First-principles data

| Compound | Space group | Case | observed | Method | Remark | Result |
|---|---|---|---|---|---|---|
| AgZn₃InS₅ | P1, no. 1 | - | - | Boltzmann equation in r2SCAN | - | relative coherence contribution to the lattice thermal conductivity at 300 K (BTE, r2SCAN) 3.99 %; ratio of maximum to minimum directional lattice thermal conductivity at 300 K from the Boltzmann transport equation with the r2SCAN functional 1.20; lattice thermal conductivity along the least conductive direction at 300 K (BTE, r2SCAN) 3.54 W/(m K); ⟨Γ/ω⟩ (phonon BTE, r2SCAN, 300 K) 1.80 %; average lattice thermal conductivity at 300 K from the Boltzmann transport equation with r2SCAN 3.82 W/(m K) |
| Nb₃Te₂ | I4/mmm, no. 139 | - | - | optB86b-vdW | - | magnetization M 0.0 μB per atom |
| Sr₂PdHg | P2₁/m, no. 11 | - | - | r2SCAN+rVV10 | - | magnetization M 0.0 μB per atom |
| ScIn₃S₆ | I4₁/amd, no. 141 | - | - | HSE06 | - | calculated smallest direct band-gap energy Eg,dir 1.85 eV |
| Ta₇Mo₅ | P4/mmm, no. 123 | (112) facet | - | r2SCAN | - | vacuum work function 4.3 eV |
| Cu₂CdGeTe₄ | I4̄2m, no. 121 | - | - | r2SCAN+rVV10 | - | atomic volume 28 Å3/atom |
| Ga₂Te₃ (gallium(III) telluride) | Cc, no. 9 | - | - | HSEsol, of the electrons alone, at long wavelengths | - | refractive index n 3.059; birefringence Δn 0.115 |
| Sm2S3 | Pnma | - | - | HSE06+D3 | 4f moments left out | magnetization M 0.0 μB per atom |
| Sn₃Te | P4/mmm, no. 123 | (100) facet | - | r2SCAN+rVV10 | - | vacuum work function 3.9 eV |
| Hf₂ZrC₃ | P3̄m1, no. 164 | - | - | r2SCAN, at 300 K with vibrations | - | V(300 K) from r2SCAN with phonon contributions 12.79 Å3/atom |
| Ta₄N₅ | I4/m, no. 87 | - | - | r2SCAN+rVV10 | - | width of the transparency window above the lowest plasmon 0.00 eV; spectral width of the hyperbolic region 0.77 eV; C*ab 8; L* 85; redness (a*) -3; CIELAB b* 8 |
| NaLiGeF₆ | P312, no. 149 | - | - | r2SCAN+rVV10 | - | magnetization M 0.0 μB per atom |
| Hg₃SeS₂ | Fdd2, no. 43 | - | - | r2SCAN+rVV10 | - | formation energy -0.2 eV/atom |
| LaRhGa₄ | Pmma, no. 51 | - | - | r2SCAN | - | magnetization M 0.0 μB per atom |
| CuHgSI | Pna2₁, no. 33 | - | - | r2SCAN | - | formation energy -0.3 eV/atom |
| cubic dititanium carbide | - | (311) facet | - | r2SCAN | - | surface formation energy 2.6 J m-2 |
| In₇Te | Fm3̄m, no. 225 | (211) facet | - | r2SCAN+rVV10 | - | surface formation energy 0.4 J m-2 |
| Ta₃O₇F | Cmmm, no. 65 | (310) facet | - | r2SCAN | - | E_vac − E_VBM 7.0 eV |
| PbIn₂S₄ | Pnma, no. 62 | - | - | HSE06 with spin-orbit coupling where it matters, at 300 K | - | density of states effective mass for electrons mde with the HSE06 hybrid functional 1.72 mₑ |
| Hf₅CuPb₃ | P6₃/mcm, no. 193 | - | - | r2SCAN | - | incompressibility 117 GPa |
| Al2AsP | P-4m2 | - | - | r2SCAN with independent particles and HSE06's gap | - | variation of the optical absorption onset with polarisation 0.04 eV; high-frequency dielectric constant ε∞ in the independent-particle approximation 7.62; maximum theoretical power conversion efficiency (PCE) of a solar absorber layer 500 nm thick 1.4 %; linear absorption coefficient at a wavelength of 589 nm 0.00 per μm |
| Rh2O3 | R-3c | - | density 8.2 g/cm³ (hexagonal, 298 K); Rh2O3 (III, Pbca): band gap 1.2 eV | PBE0 | - | calculated smallest direct band-gap energy Eg,dir 3.51 eV; density 8.09 g/cc; formation energy with respect to competing phases -170 meV atom⁻¹ |
| Zr₅CrSb₂ | I4/mcm, no. 140 | - | - | r2SCAN | - | atomic volume 22 Å3/atom |
| AlSiAs | R3m | - | - | r2SCAN | - | shear modulus μ 50 GPa; Young's modulus 124 GPa |